At the HSE06 level, a Ti atom occupying a B lattice site in h-BN in P63/mmc, #194 (remark: this method missed its lab check on levels) shows a zero phonon line (hole capture at charge 0) of 3.11 eV, a relaxation energy (hole capture at charge 0) of 0.57 eV, a mean phonon energy (hole capture at charge 0) of 118 meV, a lower bound on the Huang Rhys factor (hole capture at charge 0) of 4.8, a classical barrier to nonradiative capture (hole capture at charge 0) of 2.85 eV and an emission peak if radiative (hole capture at charge 0) of 2.54 eV.
According to r2SCAN with HSE06 band edges, Fe on Si's site in GeSi3 in P-4m2 (an ordered alloy, on the 2g site with 2 Si + 2 Ge neighbours at a mean 2.38 Å) (remark: this method missed its lab check on levels) has a zero phonon line (hole capture at charge -1) of 0.52 eV, a relaxation energy (hole capture at charge -1) of 0.06 eV and an emission width at 300 K (hole capture at charge -1) of 0.14 eV.
At the r2SCAN with HSE06 band edges + a polaron self-interaction correction level, interstitial Na in HfZrO4 in Cmmm (remark: the carriers may be the host's own; a lower state may be missing) shows a zero phonon line (hole capture at charge 0) of 4.73 eV, a relaxation energy (hole capture at charge 0) of 0.85 eV, a mean phonon energy (hole capture at charge 0) of 76 meV, a lower bound on the Huang Rhys factor (hole capture at charge 0) of 11.2, a classical barrier to nonradiative capture (hole capture at charge 0) of 4.41 eV and an emission width at 300 K (hole capture at charge 0) of 0.63 eV.
At the r2SCAN with HSE06 band edges level, an Au atom occupying a C lattice site in 3C-SiC in F-43m, #216 (remark: an unsure finite-size correction) shows a zero phonon line (hole capture at charge +2) of 1.35 eV, a relaxation energy (hole capture at charge +2) of 0.30 eV, a mean phonon energy (hole capture at charge +2) of 72 meV, a lower bound on the Huang Rhys factor (hole capture at charge +2) of 4.2, a classical barrier to nonradiative capture (hole capture at charge +2) of 0.90 eV and an emission width at 300 K (hole capture at charge +2) of 0.37 eV.
According to r2SCAN with HSE06 band edges + a polaron self-interaction correction, a Be atom occupying an Al lattice site in monoclinic Al7ScN8 in Cm, #8 (ordered-alloy cell, site 2a, N coordination number 4, mean interatomic distance to these N atoms 1.91 Å) (remark: this method missed its lab check on levels) has a zero phonon line (electron capture at charge 0) of 3.73 eV, a relaxation energy (electron capture at charge 0) of 0.77 eV, a mean phonon energy (electron capture at charge 0) of 71 meV, a lower bound on the Huang Rhys factor (electron capture at charge 0) of 10.7, a classical barrier to nonradiative capture (electron capture at charge 0) of 2.88 eV and an emission width at 300 K (electron capture at charge 0) of 0.59 eV.
According to r2SCAN with HSE06 band edges, a Ta interstitial in fluorite CaF2 (remark: a lower state may be missing; an unsure finite-size correction) has a zero phonon line (hole capture at charge +2) of 5.71 eV, a relaxation energy (hole capture at charge +2) of 1.18 eV, a mean phonon energy (hole capture at charge +2) of 56 meV, a lower bound on the Huang Rhys factor (hole capture at charge +2) of 20.9, a classical barrier to nonradiative capture (hole capture at charge +2) of 4.35 eV and an emission width at 300 K (hole capture at charge +2) of 0.68 eV.
According to r2SCAN with HSE06 band edges, a C atom occupying a Ga lattice site in zinc-blende GaAs in F-43m, #216 (remark: this method missed its lab check on levels) has a zero phonon line (hole capture at charge 0) of 0.91 eV, a relaxation energy (hole capture at charge 0) of 0.13 eV, a mean phonon energy (hole capture at charge 0) of 25 meV, a lower bound on the Huang Rhys factor (hole capture at charge 0) of 5.3, a classical barrier to nonradiative capture (hole capture at charge 0) of 1.13 eV and an emission width at 300 K (hole capture at charge 0) of 0.20 eV.
At the r2SCAN with HSE06 band edges level, Si on Pb's site in Pb2ZrTiO6 in R3m (on the 3a site with 9 O neighbours at a mean 2.77 Å) shows a zero phonon line (hole capture at charge 0) of 2.35 eV, a relaxation energy (hole capture at charge 0) of 1.08 eV, a mean phonon energy (hole capture at charge 0) of 67 meV, a lower bound on the Huang Rhys factor (hole capture at charge 0) of 16.2, a classical barrier to nonradiative capture (hole capture at charge 0) of 0.37 eV and an emission width at 300 K (hole capture at charge 0) of 0.68 eV.
At the HSE06 level, Fe on Al's site in GaAl7N8 in Cm (an ordered alloy, on the 2a site with 4 N neighbours at a mean 1.90 Å) (remark: this method missed its lab check on levels) shows a zero phonon line (hole capture at charge -1) of 3.25 eV, a relaxation energy (hole capture at charge -1) of 0.67 eV, a mean phonon energy (hole capture at charge -1) of 85 meV, a lower bound on the Huang Rhys factor (hole capture at charge -1) of 7.9, a classical barrier to nonradiative capture (hole capture at charge -1) of 2.47 eV and an emission peak if radiative (hole capture at charge -1) of 2.58 eV.
At the DD-RSH-CAM level, Al on Ge's site in Ge4Se3S in P-1 (an ordered alloy, on the 2i site with 1 S + 2 Se neighbours at a mean 2.53 Å) (remark: a charge may not be stable; this method missed its lab check on levels) shows a zero phonon line (electron capture at charge 0) of 0.72 eV, a relaxation energy (electron capture at charge 0) of 0.41 eV, a mean phonon energy (electron capture at charge 0) of 21 meV, a lower bound on the Huang Rhys factor (electron capture at charge 0) of 19.2 and a classical barrier to nonradiative capture (electron capture at charge 0) of 0.06 eV.
According to DD-RSH-CAM, Be on B's site in Al7BN8 in Cm (an ordered alloy) (remark: a lower state may be missing; this method missed its lab check on levels) has a zero phonon line (electron capture at charge 0) of 4.42 eV, a relaxation energy (electron capture at charge 0) of 1.15 eV, a mean phonon energy (electron capture at charge 0) of 72 meV, a lower bound on the Huang Rhys factor (electron capture at charge 0) of 16.0, a classical barrier to nonradiative capture (electron capture at charge 0) of 2.34 eV and an emission peak if radiative (electron capture at charge 0) of 3.28 eV.
According to HSE06, N on O's site in wurtzite ZnO in P63mc (remark: not checked against measurements) has a zero phonon line (hole capture at charge -1) of 1.37 eV, a relaxation energy (hole capture at charge -1) of 0.63 eV, a mean phonon energy (hole capture at charge -1) of 53 meV, a lower bound on the Huang Rhys factor (hole capture at charge -1) of 11.9, a classical barrier to nonradiative capture (hole capture at charge -1) of 0.22 eV and an emission peak if radiative (hole capture at charge -1) of 0.74 eV.
At the r2SCAN with HSE06 band edges level, an Ar interstitial in rhombohedral TiBaO3 (remark: the carriers may be the host's own; a lower state may be missing; the guest may have taken a host atom's site) shows a zero phonon line (electron capture at charge +3) of 3.15 eV, a relaxation energy (electron capture at charge +3) of 0.94 eV, a mean phonon energy (electron capture at charge +3) of 90 meV, a lower bound on the Huang Rhys factor (electron capture at charge +3) of 10.5, a classical barrier to nonradiative capture (electron capture at charge +3) of 1.30 eV and an emission width at 300 K (electron capture at charge +3) of 0.70 eV.
According to DD-RSH-CAM, Fe on Al's site in zinc-blende AlAs in F-43m (remark: this method missed its lab check on levels) has a zero phonon line (electron capture at charge 0) of 1.35 eV, a relaxation energy (electron capture at charge 0) of 0.14 eV, a mean phonon energy (electron capture at charge 0) of 44 meV, a lower bound on the Huang Rhys factor (electron capture at charge 0) of 3.2, a classical barrier to nonradiative capture (electron capture at charge 0) of 2.57 eV and an emission peak if radiative (electron capture at charge 0) of 1.21 eV.
At the DD-RSH-CAM level, a La atom occupying a Hf lattice site in polar orthorhombic HfO2 in Pca21, #29 (remark: this method missed its lab check on levels) shows a zero phonon line (electron capture at charge 0) of 5.63 eV, a relaxation energy (electron capture at charge 0) of 1.59 eV, a mean phonon energy (electron capture at charge 0) of 72 meV, a lower bound on the Huang Rhys factor (electron capture at charge 0) of 22.0, a classical barrier to nonradiative capture (electron capture at charge 0) of 2.56 eV and an emission peak if radiative (electron capture at charge 0) of 4.04 eV.
According to r2SCAN with HSE06 band edges, interstitial As in bixbyite In2O3 in Ia-3 (remark: a lower state may be missing; an unsure finite-size correction) has a zero phonon line (electron capture at charge +5) of 1.83 eV, a relaxation energy (electron capture at charge +5) of 0.54 eV and an emission width at 300 K (electron capture at charge +5) of 0.40 eV.